Relaxed structures from a DFT study of Ti on Ga's site at the As core of the 30° Shockley partial in GaAs (F-43m)

They can include metastable forms and reference structures, such as a clean host or a free molecule. Learned potentials proposed many of the starting structures, and made any amorphous part.

The defect in the dipole's cell (As288Ga287Ti), relaxed in r2SCAN:
576
Lattice="21.4436 -19.6645 0.9696 20.3312 19.6645 -0.8532 0 0 16.0337" pbc="T T T"
As 12.504 9.415 -0.36
Ga 28.732 10.243 -0.29
As 17.197 6.13 -0.186
As 24.157 6.124 -0.153
Ga 19.517 6.937 -0.153
Ga 26.463 6.944 -0.206
As 19.49 9.392 -0.165
As 26.435 9.397 -0.211
Ga 14.836 10.219 -0.234
Ga 21.806 10.203 -0.159
As 14.857 12.679 -0.204
Ga 24.117 13.47 -0.154
Ga 17.256 3.676 -0.124
Ga 24.222 3.671 -0.099
As 21.805 12.657 -0.122
Ga 17.188 13.487 -0.131
As 24.125 15.92 -0.074
Ga 22.027 0.397 0.042
As 17.249 15.943 -0.04
Ga 19.578 16.775 -0.011
As 12.851 -0.434 0.065
Ga 12.954 -2.882 0.234
Ga 26.862 -2.862 0.236
As 29.297 -6.943 0.403
Ga 10.704 -6.181 0.424
As 10.683 -3.745 0.386
As 31.643 -3.589 0.396
Ga 31.625 -6.072 0.496
As 8.398 -6.988 0.591
Ga 6.087 -2.913 0.731
Ga 33.997 -2.811 0.864
As 6.132 -0.454 0.926
Ga 3.899 0.431 0.978
As 41.206 -0.426 1.127
Ga 38.923 0.411 1.179
As 4.244 2.872 1.224
As 34.163 -0.369 1.29
Ga 6.617 3.669 1.338
As 6.654 6.132 1.393
Ga 34.492 3.748 1.508
As 34.532 6.19 1.536
As 9.32 -0.488 1.649
Ga 8.999 6.925 1.565
Ga 11.333 10.252 1.62
As 11.426 2.817 1.701
As 32.193 2.993 1.678
As 13.693 6.13 1.722
Ga 29.913 7.005 1.671
As 29.894 9.445 1.69
Ga 13.741 3.67 1.798
As 27.627 6.138 1.79
Ga 16.019 6.943 1.804
As 16.003 9.401 1.785
As 22.965 9.389 1.842
Ga 18.328 10.211 1.837
Ga 25.275 10.206 1.803
As 25.265 12.656 1.836
As 18.43 2.855 1.904
As 25.386 2.855 1.909
Ga 20.744 3.666 1.916
Ga 27.683 3.682 1.85
As 20.682 6.12 1.86
Ga 22.994 6.935 1.852
As 18.342 12.669 1.876
Ga 20.662 13.486 1.894
As 23.222 -0.424 2.042
As 30.045 -0.411 1.954
Ga 11.573 0.368 1.989
Ga 18.545 0.403 2.045
Ga 25.522 0.401 2.007
As 20.71 15.943 1.984
Ga 23.028 16.775 1.964
As 16.236 -0.412 2.068
As 18.732 -16.79 2.216
Ga 21.047 -15.96 2.186
As 21.044 -3.688 2.179
Ga 16.384 -2.863 2.187
Ga 23.357 -2.876 2.187
As 21.114 -13.505 2.26
Ga 16.503 -12.667 2.312
Ga 23.436 -12.69 2.274
As 16.507 -10.218 2.327
As 23.457 -10.233 2.294
Ga 18.816 -9.406 2.288
Ga 25.784 -9.425 2.34
As 18.792 -6.953 2.262
As 25.774 -6.966 2.307
Ga 14.145 -6.135 2.325
Ga 21.105 -6.142 2.252
As 14.086 -3.683 2.261
As 28.054 -3.684 2.283
Ga 9.477 -2.855 2.341
Ga 30.373 -2.824 2.322
Ga 11.867 -9.396 2.443
As 11.838 -6.942 2.445
Ga 28.098 -6.141 2.379
Ga 32.17 0.653 2.383
As 30.456 -10.262 2.489
As 32.795 -6.935 2.537
Ga 7.237 -6.19 2.613
As 7.232 -3.748 2.684
Ga 35.136 -6.152 2.759
As 35.189 -3.693 2.848
Ga 37.544 -2.892 2.943
Ga 7.444 0.393 2.928
As 2.836 -0.424 3.003
Ga 0.551 0.417 3.055
As 37.785 -0.439 3.165
Ga 35.504 0.364 3.258
As 7.772 2.825 3.35
As 35.62 2.853 3.463
Ga 10.154 3.581 3.627
As 10.165 6.07 3.606
Ga 33.379 7.005 3.551
Ga 31.088 3.85 3.691
As 31.054 6.265 3.679
Ga 12.493 6.928 3.701
As 12.497 9.404 3.652
Ga 28.739 10.234 3.716
As 14.922 2.852 3.84
As 28.846 2.861 3.842
As 17.19 6.122 3.824
Ga 26.468 6.951 3.8
As 19.491 9.391 3.844
As 26.435 9.402 3.797
Ga 14.828 10.218 3.777
As 14.848 12.682 3.808
As 21.919 2.85 3.929
Ga 17.248 3.665 3.889
Ga 24.221 3.668 3.907
As 24.162 6.123 3.853
Ga 19.512 6.934 3.856
Ga 21.808 10.207 3.85
As 21.816 12.664 3.887
Ga 17.18 13.486 3.883
Ga 24.13 13.484 3.86
As 24.168 15.942 3.943
As 19.752 -0.42 4.038
Ga 15.001 0.401 4.04
Ga 22.052 0.397 4.03
Ga 28.917 0.379 3.978
As 17.235 15.944 3.981
Ga 19.564 16.774 4.003
As 12.661 -0.425 4.114
As 26.632 -0.425 4.052
As 22.192 -16.786 4.185
Ga 17.582 -15.965 4.235
Ga 24.528 -15.961 4.202
As 17.567 -3.687 4.187
As 24.536 -3.699 4.214
Ga 19.871 -2.872 4.168
As 17.647 -13.506 4.3
As 24.595 -13.504 4.283
Ga 19.958 -12.687 4.27
As 19.973 -10.23 4.29
Ga 15.349 -9.404 4.337
Ga 22.291 -9.417 4.293
As 15.322 -6.956 4.312
As 22.273 -6.962 4.266
Ga 24.593 -6.154 4.295
Ga 17.627 -6.14 4.262
Ga 12.904 -2.866 4.257
Ga 26.852 -2.871 4.251
Ga 26.929 -12.696 4.356
As 13.045 -10.22 4.412
As 26.959 -10.232 4.362
As 29.302 -6.938 4.411
Ga 10.655 -6.093 4.448
As 10.587 -3.609 4.429
As 31.66 -3.586 4.401
Ga 29.292 -9.412 4.466
Ga 31.631 -6.069 4.503
As 8.383 -6.985 4.602
Ga 6.152 -2.904 4.745
Ga 34.038 -2.847 4.858
Ga 32.252 0.649 4.867
As 6.35 -0.446 4.954
Ga 4.055 0.416 4.997
As 41.157 -0.425 5.152
Ga 38.869 0.414 5.218
As 4.242 2.874 5.236
As 34.375 -0.433 5.286
Ga 6.589 3.689 5.326
As 6.648 6.145 5.403
Ga 34.513 3.753 5.481
As 34.54 6.193 5.532
As 32.23 2.974 5.64
Ga 8.993 6.928 5.572
Ga 11.331 10.254 5.628
As 11.378 2.783 5.719
As 13.678 6.11 5.734
Ga 29.907 7.009 5.709
As 29.892 9.446 5.71
Ga 13.716 3.644 5.811
Ga 27.674 3.684 5.828
As 27.621 6.139 5.798
Ga 16.009 6.931 5.812
As 15.999 9.392 5.79
Ga 18.325 10.204 5.845
Ga 25.272 10.199 5.814
As 30.241 -0.354 5.95
As 18.439 2.854 5.907
As 25.379 2.853 5.917
Ga 20.75 3.666 5.922
As 20.684 6.12 5.866
Ga 22.996 6.933 5.856
As 22.963 9.386 5.85
As 25.259 12.648 5.853
As 18.343 12.662 5.881
Ga 20.663 13.483 5.901
As 16.279 -0.421 6.013
Ga 18.577 0.402 6.015
Ga 25.486 0.398 6.04
As 20.715 15.94 5.986
Ga 23.031 16.776 5.97
As 23.197 -0.429 6.059
As 18.721 -16.787 6.228
Ga 21.04 -15.959 6.199
As 14.103 -3.705 6.237
As 21.042 -3.692 6.186
Ga 16.396 -2.873 6.178
Ga 23.353 -2.88 6.196
Ga 11.598 0.367 6.229
As 21.11 -13.503 6.27
Ga 16.51 -12.666 6.315
Ga 23.433 -12.685 6.287
As 16.509 -10.218 6.333
As 23.458 -10.228 6.304
Ga 18.818 -9.407 6.296
As 18.792 -6.955 6.268
As 25.781 -6.957 6.318
Ga 14.156 -6.155 6.316
Ga 21.104 -6.145 6.261
As 28.076 -3.664 6.288
Ga 30.401 -2.787 6.32
Ga 11.876 -9.43 6.419
Ga 25.786 -9.417 6.355
As 11.856 -6.987 6.393
Ga 28.108 -6.126 6.387
As 30.455 -10.26 6.498
As 32.791 -6.934 6.548
Ga 7.231 -6.206 6.637
Ga 9.519 -2.989 6.594
As 7.223 -3.77 6.731
Ga 35.13 -6.149 6.778
As 35.175 -3.689 6.883
Ga 37.524 -2.879 6.962
As 2.856 -0.422 6.971
Ga 0.574 0.418 7.028
Ga 7.341 0.423 7.058
As 37.706 -0.418 7.216
As 9.515 -0.615 7.296
Ga 35.41 0.445 7.344
As 7.757 2.847 7.341
As 35.601 2.904 7.483
Ga 10.153 3.594 7.649
As 10.159 6.077 7.615
Ga 33.378 6.986 7.554
Ga 31.087 3.727 7.677
As 31.074 6.178 7.676
Ga 12.491 6.929 7.71
As 12.496 9.405 7.658
Ga 28.727 10.228 7.729
As 14.95 2.848 7.842
As 28.815 2.882 7.84
As 17.199 6.13 7.83
Ga 26.462 6.938 7.811
As 26.43 9.388 7.807
Ga 14.83 10.212 7.784
As 14.855 12.674 7.813
Ga 28.998 0.437 7.913
As 21.919 2.848 7.938
Ga 17.262 3.677 7.892
Ga 24.223 3.669 7.916
As 24.156 6.121 7.863
Ga 19.518 6.939 7.863
As 19.491 9.393 7.852
Ga 21.808 10.206 7.86
As 21.809 12.661 7.899
Ga 17.186 13.485 7.887
Ga 24.12 13.478 7.873
As 19.738 -0.42 8.045
As 26.698 -0.414 8.03
Ga 15.208 0.405 8.034
Ga 22.035 0.395 8.043
As 17.248 15.943 7.977
As 24.142 15.931 7.957
Ga 19.578 16.775 8.007
As 12.963 -0.464 8.105
As 22.192 -16.786 8.193
Ga 24.524 -15.96 8.214
As 17.565 -3.69 8.191
As 24.542 -3.692 8.222
Ga 19.869 -2.872 8.174
Ga 17.582 -15.958 8.252
As 17.644 -13.501 8.312
As 24.593 -13.505 8.291
Ga 19.957 -12.685 8.283
As 19.974 -10.228 8.3
Ga 15.344 -9.415 8.344
Ga 22.292 -9.415 8.305
As 15.319 -6.965 8.317
As 22.275 -6.959 8.275
Ga 17.624 -6.143 8.268
Ga 24.597 -6.15 8.305
Ga 12.984 -2.925 8.267
Ga 26.861 -2.863 8.252
Ga 26.929 -12.701 8.373
As 13.037 -10.234 8.415
As 26.957 -10.237 8.377
As 29.296 -6.939 8.422
As 31.642 -3.587 8.413
Ga 29.289 -9.414 8.476
Ga 10.734 -6.305 8.454
Ga 31.624 -6.069 8.514
As 10.753 -3.9 8.45
As 8.395 -7.004 8.614
Ga 6.109 -2.899 8.766
Ga 33.997 -2.809 8.88
As 6.158 -0.437 9.003
Ga 3.917 0.426 9.037
As 41.217 -0.426 9.147
Ga 38.93 0.412 9.196
As 34.161 -0.366 9.304
As 4.227 2.873 9.251
Ga 6.597 3.657 9.349
As 6.649 6.122 9.421
Ga 34.49 3.751 9.524
As 34.528 6.193 9.552
Ga 8.99 6.923 9.586
Ga 11.33 10.252 9.636
As 11.435 2.799 9.705
As 32.192 2.994 9.694
As 13.695 6.127 9.737
Ga 29.911 6.994 9.687
As 29.897 9.429 9.706
Ga 13.75 3.667 9.81
As 27.625 6.131 9.807
Ga 16.021 6.943 9.82
As 16.004 9.401 9.801
Ga 25.277 10.205 9.821
As 9.591 -0.636 9.855
As 18.446 2.857 9.916
As 25.384 2.852 9.926
Ga 20.753 3.671 9.93
Ga 27.681 3.676 9.867
As 20.687 6.124 9.874
Ga 22.998 6.937 9.868
As 22.967 9.39 9.859
Ga 18.328 10.212 9.854
As 18.341 12.669 9.893
As 25.272 12.655 9.857
Ga 20.661 13.486 9.913
As 30.042 -0.411 9.971
Ga 25.517 0.398 10.023
As 20.708 15.942 10.002
Ga 23.024 16.778 9.987
As 16.332 -0.423 10.064
As 23.216 -0.424 10.057
Ga 11.789 0.378 10.061
Ga 18.611 0.406 10.05
As 18.731 -16.788 10.236
Ga 21.046 -15.961 10.211
As 21.042 -3.688 10.194
Ga 16.423 -2.876 10.198
Ga 23.356 -2.876 10.202
As 21.112 -13.505 10.281
Ga 16.501 -12.668 10.329
Ga 23.436 -12.692 10.3
As 16.504 -10.218 10.344
As 23.456 -10.234 10.317
Ga 18.814 -9.406 10.304
As 18.79 -6.953 10.277
As 25.772 -6.969 10.331
Ga 14.171 -6.169 10.335
Ga 21.103 -6.142 10.268
As 14.137 -3.719 10.273
As 28.051 -3.683 10.301
Ga 30.371 -2.824 10.339
Ga 25.784 -9.429 10.371
Ga 28.095 -6.14 10.399
Ga 9.582 -3.035 10.412
Ga 32.167 0.654 10.399
As 30.453 -10.263 10.507
Ga 11.892 -9.473 10.453
As 11.89 -7.046 10.45
As 32.793 -6.936 10.553
Ga 7.245 -6.189 10.64
As 7.26 -3.749 10.714
Ga 35.134 -6.152 10.775
As 35.187 -3.693 10.864
Ga 37.541 -2.892 10.958
As 2.84 -0.428 11.046
Ga 7.493 0.329 10.98
Ga 0.558 0.415 11.082
As 37.782 -0.438 11.177
Ga 35.5 0.368 11.273
As 7.824 2.78 11.333
As 35.616 2.857 11.482
Ga 10.195 3.575 11.649
As 10.175 6.065 11.614
Ga 33.382 6.995 11.579
Ga 31.086 3.848 11.709
As 31.054 6.262 11.697
Ga 12.499 6.931 11.715
As 12.498 9.406 11.665
Ga 28.74 10.222 11.731
As 14.954 2.856 11.848
As 17.202 6.131 11.838
Ga 26.468 6.946 11.817
As 26.436 9.395 11.813
Ga 14.829 10.219 11.792
As 14.846 12.683 11.823
As 21.92 2.851 11.947
As 28.844 2.86 11.86
Ga 17.268 3.677 11.9
Ga 24.222 3.668 11.924
As 24.162 6.122 11.87
Ga 19.521 6.941 11.871
As 19.496 9.396 11.86
Ga 21.812 10.211 11.867
As 21.82 12.667 11.904
Ga 17.178 13.487 11.899
Ga 24.134 13.49 11.877
Ga 15.158 0.408 12.036
Ga 28.912 0.378 11.996
As 17.23 15.944 11.996
As 24.177 15.945 11.955
Ga 19.557 16.773 12.018
As 12.891 -0.439 12.097
As 19.764 -0.417 12.071
As 26.626 -0.425 12.071
Ga 22.059 0.398 12.054
As 22.193 -16.787 12.21
Ga 24.532 -15.97 12.235
As 17.579 -3.689 12.214
As 24.531 -3.696 12.233
Ga 19.879 -2.87 12.189
Ga 17.578 -15.963 12.254
As 17.642 -13.504 12.319
As 24.596 -13.512 12.308
Ga 19.954 -12.684 12.289
As 19.968 -10.227 12.309
Ga 22.287 -9.415 12.313
As 15.329 -6.962 12.34
As 22.268 -6.959 12.285
Ga 24.589 -6.151 12.315
Ga 17.632 -6.141 12.283
Ga 12.963 -2.897 12.26
Ga 26.849 -2.87 12.269
Ga 26.938 -12.725 12.392
As 26.962 -10.252 12.39
Ga 15.351 -9.41 12.36
As 29.3 -6.94 12.428
Ga 10.72 -6.226 12.443
As 10.705 -3.797 12.422
As 31.658 -3.587 12.418
As 13.05 -10.235 12.451
Ga 29.29 -9.416 12.485
Ga 31.629 -6.071 12.519
As 8.402 -7.002 12.615
Ga 6.156 -2.867 12.762
Ga 34.036 -2.847 12.874
Ga 32.251 0.649 12.883
Ga 4.111 0.371 13.041
As 6.431 -0.437 13.109
As 41.143 -0.427 13.165
Ga 38.858 0.414 13.233
As 34.374 -0.433 13.301
As 4.261 2.842 13.257
Ga 6.633 3.587 13.339
As 6.673 6.075 13.431
Ga 34.511 3.755 13.505
As 34.538 6.195 13.564
Ga 9.001 6.916 13.582
Ga 11.331 10.251 13.642
As 9.511 -0.596 13.718
As 11.439 2.804 13.722
As 32.229 2.974 13.659
As 13.698 6.129 13.744
Ga 29.907 7.01 13.728
As 29.895 9.445 13.73
Ga 13.75 3.669 13.817
Ga 27.674 3.684 13.847
As 27.621 6.14 13.816
Ga 16.023 6.944 13.826
As 16.005 9.401 13.806
Ga 25.277 10.204 13.828
As 18.442 2.858 13.927
As 25.378 2.854 13.936
Ga 20.752 3.67 13.941
As 20.687 6.123 13.883
Ga 22.999 6.936 13.874
As 22.967 9.389 13.867
Ga 18.33 10.209 13.86
As 18.343 12.665 13.897
As 25.272 12.653 13.863
Ga 20.662 13.483 13.914
As 30.239 -0.355 13.966
As 20.708 15.939 13.999
Ga 23.022 16.774 13.974
As 16.3 -0.415 14.068
As 23.193 -0.425 14.087
Ga 11.689 0.363 14.07
Ga 18.591 0.406 14.056
Ga 25.483 0.4 14.062
As 18.718 -16.787 14.246
Ga 21.038 -15.959 14.218
As 21.04 -3.688 14.212
Ga 16.409 -2.868 14.205
Ga 23.351 -2.877 14.217
As 21.108 -13.503 14.287
Ga 16.507 -12.664 14.337
Ga 23.431 -12.686 14.304
As 23.457 -10.228 14.321
Ga 18.815 -9.404 14.317
As 18.789 -6.952 14.295
As 25.78 -6.958 14.334
Ga 14.161 -6.151 14.343
Ga 21.101 -6.142 14.282
As 14.118 -3.7 14.272
As 28.075 -3.664 14.305
Ga 30.4 -2.788 14.337
As 16.506 -10.215 14.36
Ga 25.786 -9.419 14.372
Ga 28.107 -6.127 14.404
Ga 9.543 -2.928 14.421
As 30.455 -10.269 14.512
Ga 11.881 -9.433 14.463
As 11.867 -6.995 14.45
As 32.79 -6.936 14.564
Ga 7.246 -6.19 14.642
As 7.251 -3.757 14.727
Ga 35.129 -6.15 14.795
As 35.173 -3.69 14.9
Ga 37.522 -2.88 14.979
As 2.825 -0.427 14.973
Ga 0.553 0.419 15.04
As 37.701 -0.419 15.232
Ti 7.963 0.276 15.383
Ga 35.406 0.443 15.361
As 7.869 2.791 15.412
As 35.601 2.901 15.502
As 10.185 6.1 15.625
Ga 33.375 6.998 15.587
Ga 10.232 3.629 15.667
Ga 31.088 3.73 15.696
As 31.074 6.183 15.696
Ga 12.512 6.945 15.723
Ga 29 0.439 15.931
As 14.942 2.857 15.86
As 28.817 2.884 15.858
As 26.701 -0.413 16.048
Ga 15.125 0.408 16.049
As 21.917 2.851 15.959
As 19.726 -0.417 16.091
As 22.199 -16.786 16.205
Ga 24.538 -15.966 16.22
As 17.557 -3.683 16.227
As 24.543 -3.69 16.239
Ga 19.863 -2.869 16.201
Ga 17.58 -15.959 16.269
As 17.644 -13.501 16.33
As 24.597 -13.509 16.303
Ga 19.956 -12.684 16.299
As 19.974 -10.227 16.317
Ga 22.291 -9.413 16.32
As 22.276 -6.957 16.292
Ga 17.619 -6.136 16.295
Ga 24.597 -6.146 16.32
Ga 26.937 -12.716 16.373
As 26.961 -10.247 16.385
Ga 15.34 -9.404 16.37
As 15.312 -6.952 16.352
As 13.033 -10.217 16.462
Ga 29.291 -9.419 16.489
